First-principles data

Compound, Case, Theory, Remark, Mean Born effective charge of O along a [e], Mean Born effective charge of O along b [e], Mean Born effective charge of O along c [e]
rutile TiO2 with 2 Y for Ti and 1 O vacancy in 8 formula units, "lowest arrangement found, (110) film clamped to the lattice of RuO2, space group Cm, the ideal rutile cell's axes a ≤ b", PBEsol on r²SCAN+rVV10 geometries, not checked against measurements; the rutile cell is partly reconstructed; for one orientation of the dopants, -2.43, -2.64, -2.91
rutile TiO2 with 2 Dy for Ti and 1 O vacancy in 8 formula units, "lowest arrangement found, stress-free, space group Imm2, the ideal rutile cell's axes a ≤ b", PBEsol on r²SCAN+rVV10 geometries, not checked against measurements, -2.61, -2.61, -3.01
anatase TiO2 with 1 Te for Ti in 8 formula units, "stress-free, space group Cm, the ideal anatase cell's axes a ≤ b", PBEsol on r²SCAN+rVV10 geometries, not checked against measurements, -3.24, -3.11, -2.84
perovskite-phase SrTiO3, "(001) film at +3% biaxial strain, space group Ima2, pseudocubic axes a ≤ b", PBEsol on r²SCAN+rVV10 geometries, not checked against measurements, -2.79, -2.79, -3.15